Calculated properties

W2Re2TeSSe6 (space group Pm)
functional: LDA
remark: doubtful: it includes the strain energy of another functional's geometry
WReSSe3–WReTeSe3 mixing energy (Pmn21 endmembers as reference): 2.418 meV per atom